First-principles data

compound; symmetry; system; method; remark; result
rucklidgeite (PbBi2Te4); R-3m; -; HSE06; -; calculated direct band gap 0.78 eV
tetragonal Ba2O5Se; I4mm; -; r²SCAN; -; calculated energy band gap 2.60 eV
rhombohedral Fe8Ga; R-3; -; r²SCAN; not an altermagnet; "transport spin polarization for the optimal current direction 0.00 %; maximum altermagnetic spin splitting 0.00 eV; average altermagnetic spin splitting 0.000 eV"
monoclinic NiS8Ti4; C2/m; -; r²SCAN; -; formation energy per atom -1.42 eV/atom
rhombohedral MgO6Ti3; R-3; -; r²SCAN+U; -; "maximum atomic magnetic moment μ_max 0.45 Bohr magnetons; μ_0M_s 0.00 T; energy by which FM order is favored over the best competing order -23 meV per magnetic atom"
monoclinic AsBrTe; C2/m; (20-1) face; r²SCAN+rVV10; -; surface energy σ 0.17 J/m²
Li2SnN2; P-3m1; -; AFQMC on cohesion (against r²SCAN); -; AFQMC correction to the cohesive energy 0.09 eV/atom
MgTeO4; P2/c; -; r²SCAN; -; "mass density 5.43 g cm⁻³; decomposition energy ΔEd (compound minus competing phases) -54 meV/atom; atomisation energy per atom 4.33 eV/atom"
cubic O4SiV2; Fd-3m; -; r²SCAN+U; -; "rigidity modulus 109 GPa; Young's modulus E 278 GPa"
orthorhombic GdO16V4Y3; C222; -; r²SCAN; not an altermagnet; "transport spin polarization for the optimal current direction 0.00 %; maximum altermagnetic spin splitting 0.00 eV; average altermagnetic spin splitting 0.000 eV"
cubic PbPtZr; F-43m; -; r²SCAN, for one domain at 0 K; -; abs(d33) 0.0 pC/N
ZnInAsS; R3m; -; r²SCAN+rVV10; -; "rigidity modulus 29 GPa; Young's modulus E 75 GPa"